formula, symmetry, theory, result
CaPdF6, P-31c, r2SCAN, nearest neighbours (Pd–F) 1.91 Å; nearest neighbours (Ca–F) 2.27 Å
Cs2EuF6, P-3m1, r2SCAN, nearest neighbours (Eu–F) 2.13 Å; nearest neighbours (Cs–F) 3.06 Å
SrPtAuBi2, P21/m, r2SCAN+rVV10, nearest neighbours (Au–Bi) 2.76 Å; nearest neighbours (Pt–Bi) 2.78 Å; nearest neighbours (Sr–Pt) 3.17 Å
Ac3AuSiS7, P63, r2SCAN+rVV10, nearest neighbours (Si–S) 2.11 Å; nearest neighbours (Au–S) 2.45 Å; nearest neighbours (Ac–S) 3.01 Å
KMg3Pd(AsO4)3, C2/c, r2SCAN, nearest neighbours (As–O) 1.67 Å; nearest neighbours (Pd–O) 2.02 Å; nearest neighbours (Mg–O) 2.03 Å; nearest neighbours (K–O) 2.66 Å
L12 TiIr3, Pm-3m, r2SCAN, nearest neighbours (Ti–Ir) 2.72 Å
SrTaO2N, Pmc21, r2SCAN, nearest neighbours (Ta–N) 1.89 Å; nearest neighbours (Ta–O) 2.01 Å; nearest neighbours (Sr–O) 2.63 Å
Co2TaGa, Fm-3m, r2SCAN, nearest neighbours (Co–Ga) 2.56 Å; nearest neighbours (Co–Ta) 2.56 Å
KFeNbTe3, P21/m, r2SCAN+rVV10, nearest neighbours (Fe–Te) 2.63 Å; nearest neighbours (Nb–Te) 2.74 Å; nearest neighbours (K–Te) 3.41 Å
La3CoGa3Si2, P-62m, r2SCAN, nearest neighbours (Co–Ga) 2.70 Å; nearest neighbours (Ga–Si) 2.87 Å; nearest neighbours (La–Co) 2.87 Å
Ta2Rh2In, I4/mmm, r2SCAN, nearest neighbours (Ta–Rh) 2.67 Å; nearest neighbours (Rh–In) 2.91 Å
LuSb2O4I, P4/mmm, r2SCAN, nearest neighbours (Sb–O) 2.16 Å; nearest neighbours (Lu–O) 2.33 Å; nearest neighbours (Sb–I) 3.56 Å